First-principles data

| formula | space group | case | method | remark | substitution energy [eV] |
|---|---|---|---|---|---|
| orthorhombic InScMgS4 | Imma, no. 74 | Cl_{S} defect (next to 1 In, 1 Mg and 2 Sc), 1 in 16 | HSE06 | doubtful: it includes the strain energy of another functional's geometry | 0.26 |